- 1T-CrTe2 (P-3m1): r2SCAN+rVV10 E$_{form}$ -0.4 eV/atom
- monoclinic CuAs$_2$ (P2$_1$/c, no. 14): HSE06 hybrid DFT −ΔE$_{rxn}$ for O$_2$ uptake 3.94 eV per molecule, first-step O$_2$ uptake by mass 16.9 %
- tetragonal MoCu$_4$O$_5$ (I4, no. 79): r2SCAN meta-GGA magnetization M 0.0 Bohr magnetons per atom
- orthorhombic NbF (niobium monofluoride) (Pmmn, no. 59): r2SCAN meta-GGA (remark: the magnetic order is undecided) maximum on-site magnetic moment 0.07 Bohr magnetons, saturation magnetic polarisation J$_s$ 0.06 T, spin polarization ratio at the Fermi energy (absolute value) 5 %, min(E$_{non}$-FM) − E$_{FM}$ 2 meV per magnetic atom
- zinc-blende magnesium telluride: r2SCAN+rVV10 mass density 3.78 g cm⁻³, E$_{hull}$ (compound itself excluded from the hull) -492 meV atom⁻¹, cohesive energy E$_c$ 3.19 eV/atom [measured: MgTe (phase not stated): cohesive energy 2.86 eV per atom (heats of formation); MgTe (wurtzite, P63mc): density 3.85 g/cm³]
- trigonal GaCoMn (P$\bar{3}$m1, no. 164), (11$\bar{2}$0) face: r2SCAN meta-GGA vacuum work function 4.6 eV
- monoclinic Ni$_3$Bi$_4$S$_9$ (C2/m, no. 12): r2SCAN+rVV10 maximum on-site magnetic moment 1.37 Bohr magnetons, saturation magnetic polarisation J$_s$ 0.00 T, min(E$_{non}$-FM) − E$_{FM}$ -74 meV per magnetic atom
- MgB2C2 (Cmce): r2SCAN+rVV10 compression modulus 167 GPa